| Formula | Space group | Theory | Formation energy from the elements [eV atom⁻¹] |
|---|---|---|---|
| Li4CaBi2 | R-3m | PET-OMat-S+D3(BJ) (machine-learned potential) | -0.67 |
| Ag2InAlTe4 | I-4 | PET-OMat-S+D3(BJ) (machine-learned potential) | -0.23 |
| Mg2LiTlSe4 | Cm | DFT (r2SCAN) | -1.09 |
| HfNbSnS6 | R3 | HSE06+D3(BJ) | -1.15 |